DFT results

Within r2SCAN + spin-orbit coupling, Co1 Mo1 V2 [P4/mmm] is found to have a magnetocrystalline anisotropy constant of 0.054 MJ/m³, a magnetic anisotropy ΔE of 0.018 meV per magnetic atom, a μ₀H_K of 0.48 T, a hardness parameter κ of 0.92 and a theoretical maximum energy product of 16 kJ/m³.
Mn1 Pd6 Sc1 [P4/mmm] was studied in r2SCAN + spin-orbit coupling, where its magnetocrystalline anisotropy constant equals -0.16 MJ/m³ and its magnetic anisotropy ΔE equals -0.12 meV per magnetic atom.
Co4 Ga3 Zr1 [R-3m] was studied in r2SCAN + spin-orbit coupling, where its magnetocrystalline anisotropy constant equals 0.033 MJ/m³ and its magnetic anisotropy ΔE equals 0.0053 meV per magnetic atom.
Fe2CoPt [P4/mmm] was studied in r2SCAN + spin-orbit coupling, where its magnetocrystalline anisotropy constant equals -2.31 MJ/m³ and its magnetic anisotropy ΔE equals -0.24 meV per magnetic atom.